First-principles data

Crystal & Space group & System & Functional & Remark & Result \\
\hline
BiPS4 & Ibca & S vacancy, site 16f at 0.1 0.11 0.5 & r²SCAN+rVV10 with HSE06 band edges & further charges may be stable & ε(+2/0) − Ev 1.24 eV; Ec − ε(+2/0) 1.04 eV \\
4H-SiC & - & N at an interstitial site paired with O at an interstitial site & hybrid DFT (HSE06) & N_i–O_i can rearrange into a lower defect; at or just beyond a band edge in HSE06 & ε(-1/-3) − Ev 3.13 eV; Ec − ε(-1/-3) 0.01 eV \\
rhombohedral SmAu3Al7(01-12) & R-3c & terminated by half a layer of Al over Au and, on the other side, terminated by half a layer of Al over Al and AuAl & DFT (r2SCAN) & - & average surface energy of the two slab faces 1.44 J/m2; half the trace of the mean surface stress tensor (tensile positive) 0.9 N/m \\
ZrTa3C4 & I4/mmm & - & DFT (r2SCAN) & - & minimum Ta–C interatomic distance 2.23 Å; minimum Zr–C interatomic distance 2.26 Å \\
monoclinic BaAsSe3 & P2_1/c & F-for-Se substitution, at (0.13, 0.19, 0.95) on a 4e lattice site & hybrid DFT (HSE06) & - & ε(+1/-1) − Ev 1.03 eV; Ec − ε(+1/-1) 1.39 eV \\
AlN & - & Ca-for-Al substitution paired with a Mg-for-Al substitution & DFT (r2SCAN) & - & ε(+1/0) − Ev -0.09 eV; ε(0/-1) − Ev 0.49 eV; ε(-1/-2) − Ev 1.45 eV \\
rhombohedral KPt2S3 & R-3m & S monovacancy & r²SCAN with HSE06 band edges & - & unpaired electron number in the q = +2 state 0.00; unpaired electron number in the q = +1 state 1; unpaired electron number in the q = 0 state 0.00; unpaired electron number in the q = -1 state 1 \\
EuPd2P2 & I4/mmm & (001) surface, ending in P over Eu & DFT (r2SCAN) & - & E_vac − EF 4.19 eV \\
β-Ga2O3 & - & Mo_i diffusion, +2 charge state, unpaired electrons: 2 & DFT (r2SCAN) & In r2SCAN a form with the displaced host atom further from the guest, or the host further rearranged, lies up to 0.3 eV below the lowest compact form; this method missed its lab check & migration energy Em parallel to [0 1 0] 1.35 eV \\
orthorhombic Os2Si3 & Pbcn & B-for-Si substitution, 8d site (0.18, 0.06, 0.59), growth conditions most favorable to the defect & r²SCAN with HSE06 band edges & - & defect formation energy at the valence band maximum (q = 0) 1.92 eV; defect formation energy at the valence band maximum (q = -1) 1.92 eV \\
rhombohedral KSmS2(10-11) & R-3m & terminated by half a layer of K over S, from the bulk band edges & r²SCAN+rVV10 & 4f levels left out & VBM depth below vacuum 4.87 eV \\
orthorhombic La2NCl3(010) & Ibam & terminated by Cl over La, from the bulk band edges & hybrid DFT (HSE06) & - & EA 2.47 eV \\